First-principles data

[PBEsol] Sc₃In₂AlN₆ (space group P3̄m1), neutral point defect Al_Sc (site 1 of 2), 36-site supercell, all Δμ = 0 relative to the elemental phases: formation enthalpy = 2.0 eV
[PBEsol] CdZn₅S₅Se (space group R3), neutral point defect Cuᵢ, 24-site supercell, all Δμ = 0 relative to the elemental phases: formation enthalpy = 2.6 eV
[PET-OMat-S (machine-learned potential)] V₃Cu (space group Pm3̄n), neutral point defect v_V, V-rich limit, 32-atom supercell: formation enthalpy = 2.3 eV
[r2SCAN] TiW₆ (space group R3̄m), neutral point defect V_Ti, Ti-rich limit, 28-atom supercell: formation enthalpy = 4.5 eV
[PBEsol] LaZnF5 (space group C2/c), neutral O interstitial, 28-atom cell, from the pure elements: formation enthalpy = 2.3 eV
[MACE-MPA-0 (machine-learned potential)] HfSnGe₂O₈ (space group C2/m), neutral point defect V_O (next to 1 Ge, 1 Hf and 1 Sn), 36-site supercell, all Δμ = 0 relative to the elemental phases: formation enthalpy = 4.1 eV
[PBEsol] Ba₃WO₅Cl₂ (space group P2₁/m), neutral point defect Cuᵢ, 44-site supercell, all Δμ = 0 relative to the elemental phases (remark: doubtful: it relaxed to a cell whose proportions differ from the given one's by over 8%): formation enthalpy = 3.5 eV
[vdW-DF] Y₄RuIr₂ (space group R3̄m), neutral point defect V_Y (7-fold site), 28-site supercell, all Δμ = 0 relative to the elemental phases (remark: doubtful: it includes the strain energy of another functional's geometry): formation enthalpy = 3.6 eV
[r2SCAN] SrAu₄Sb (space group F4̄3m), neutral point defect Au_Sb, 24-site supercell, all Δμ = 0 relative to the elemental phases: formation enthalpy = -0.3 eV
[optB86b-vdW] CsRbMgSn (space group Amm2), neutral point defect V_Mg, 32-site supercell, all Δμ = 0 relative to the elemental phases (remark: doubtful: it includes the strain energy of another functional's geometry): formation enthalpy = 1.4 eV
[PBEsol] Sc₂InAl₂N₅ (space group Imm2), neutral point defect Sc_Al (site 1 of 2), 50-site supercell, all Δμ = 0 relative to the elemental phases: formation enthalpy = -1.4 eV
[r2SCAN+rVV10] Tl₆SI₄ (space group P4/mnc), neutral point defect V_Tl (site 2 of 2), 44-site supercell, all Δμ = 0 relative to the elemental phases (remark: doubtful: a missing or small moment may come from starting with too little spin, or none): formation enthalpy = 2.0 eV
[r2SCAN+rVV10] Cs2TiBr5I (space group I4mm), neutral Cs vacancy, 36-atom cell, from the pure elements: formation enthalpy = 5.2 eV
[r2SCAN] In3Ga3AlAs7 (space group P1), neutral Al-on-As antisite (site 5 of 7), 28-atom cell, from the pure elements: formation enthalpy = 2.7 eV
[PET-MAD-S 1.6 (machine-learned potential)] Zr₄As₃ (space group I4̄3d), neutral point defect V_Zr, Zr-rich limit, 28-atom supercell: formation enthalpy = 1.7 eV
[PBEsol] Y₅SbBi₄ (space group Immm), neutral point defect V_Bi (site 1 of 2), 30-site supercell, all Δμ = 0 relative to the elemental phases: formation enthalpy = 2.9 eV
[BEEF-vdW] TaNb₃W₂C₃ (space group P3m1), neutral point defect Ta_W (site 1 of 2), 36-site supercell, all Δμ = 0 relative to the elemental phases (remark: doubtful: it includes the strain energy of another functional's geometry): formation enthalpy = -0.8 eV
[SevenNet-l3i5 (machine-learned potential)] Ca3PdGa3Ge2 (space group P31m), neutral Pd-on-Ge antisite, 54-atom cell, from the pure elements: formation enthalpy = -0.3 eV
[LDA] Mg₂ScZn (space group F4̄3m), neutral point defect V_Mg (next to 4 Mg and 4 Zn), 32-site supercell, all Δμ = 0 relative to the elemental phases (remark: doubtful: it includes the strain energy of another functional's geometry): formation enthalpy = 0.9 eV
[r2SCAN-L] TiNb₂WAl₁₂ (space group Cmm2), neutral point defect V_Nb (site 2 of 2), 48-site supercell, all Δμ = 0 relative to the elemental phases (remark: doubtful: it includes the strain energy of another functional's geometry): formation enthalpy = 2.5 eV
[PBEsol] Ca₂MgZnBi₄ (space group I4̄m2), neutral point defect V_Ca, 32-site supercell, all Δμ = 0 relative to the elemental phases: formation enthalpy = 2.5 eV
[r2SCAN] RuPt (space group R-3m), neutral Ru vacancy, 32-atom cell, Pt-rich: formation enthalpy = 1.3 eV
[HSE06] TiRh2Si (space group I4/mmm), neutral Ti vacancy, 32-atom cell, from the pure elements (remark: doubtful: it includes the strain energy of another functional's geometry): formation enthalpy = 3.0 eV
[r2SCAN+SOC] TaPt₉Ga₂ (space group P4/mmm), neutral point defect V_Pt (site 1 of 4), 24-site supercell, all Δμ = 0 relative to the elemental phases (remark: doubtful: it includes the strain energy of another functional's geometry): formation enthalpy = 1.8 eV
[r2SCAN] PtPd (space group P6̄m2), neutral point defect V_Pd, Pt-rich limit, 36-atom supercell: formation enthalpy = 0.8 eV
[SevenNet-0 (machine-learned potential)] In₅Ga₂PSb₆ (space group Cm), neutral point defect V_Ga (site 1 of 2), 42-site supercell, all Δμ = 0 relative to the elemental phases: formation enthalpy = 1.4 eV
[PBEsol] Ta₃W₄ (space group I4/mmm), neutral point defect V_Ta (8-fold site), Ta-rich limit, 35-atom supercell: formation enthalpy = 5.1 eV
[PBEsol] Ag₃Cu (space group P4/nmm), neutral point defect Cuᵢ, Cu-rich limit, 32-atom supercell: formation enthalpy = 2.6 eV
[rVV10] Pt₃TeS₂Se₃ (space group P3m1), neutral point defect Seᵢ, 36-site supercell, all Δμ = 0 relative to the elemental phases: formation enthalpy = 2.4 eV
[MS-B86bl] InAlPAs (space group P4̄m2), neutral point defect As_P, 32-site supercell, all Δμ = 0 relative to the elemental phases: formation enthalpy = 0.1 eV
[HSE06] YRh3P (space group I4mm), neutral Rh vacancy (12-fold site), 25-atom cell, from the pure elements (remark: doubtful: it includes the strain energy of another functional's geometry): formation enthalpy = 2.1 eV
[MS0] MgZrNb₂O₈ (space group P2), neutral point defect V_Nb (site 2 of 2), 48-site supercell, all Δμ = 0 relative to the elemental phases (remark: doubtful: it includes the strain energy of another functional's geometry): formation enthalpy = 16.4 eV